Simulation summary

crystal, symmetry, case, functional, result
ZrHfZn4, F-43m, -, GGA-PBEsol, polycrystalline Poisson's ratio ν (Hill average) 0.281; longitudinal wave velocity of the polycrystalline aggregate 4.705 km/s; aggregate shear-wave velocity V_S 2.598 km/s; Debye temperature from elastic wave velocities 342.6 K
YScCu, I4mm, using the YScAg cell parameters, r2SCAN meta-GGA, net spin moment 0.00 μ_B/atom
LaBi4AgS8, R3m, -, GGA-PBEsol, c13 38.12 GPa; c33 56.74 GPa; c44 6.94 GPa; polycrystalline Poisson's ratio ν (Hill average) 0.406; longitudinal wave velocity of the polycrystalline aggregate 3.312 km/s; aggregate shear-wave velocity V_S 1.314 km/s
Nb2BC, Amm2, -, GGA-PBEsol, volume per atom 10.7 Å³ per atom
BaFe2PAs, Fmm2, -, PET-OMat-S (machine-learned potential), Γ-point frequency of the computational cell's topmost phonon branch 397.3 cm⁻¹
β-sodium azide, -, -, GW (G0W0 from HSE06), computed smallest valence-to-conduction band gap at the same k-point 8.062 eV
RbLuO2, P63/mmc, -, r2SCAN meta-GGA, "softest optical mode frequency at q = 0 (negative if unstable) 41.38 cm⁻¹; κ_l,avg (300 K) 10.39 W m⁻¹ K⁻¹; phonon thermal conductivity perpendicular to the c-axis at room temperature 12.90 W m⁻¹ K⁻¹; κ_L along the c axis at room temperature 5.368 W m⁻¹ K⁻¹; Tr(κ_L)/3 at room temperature with zero isotopic mass variance 10.52 W m⁻¹ K⁻¹"
Ti2Pb, Cmcm, -, SG4, DOS within ~0.2 eV of E_F 1.181 states/eV per atom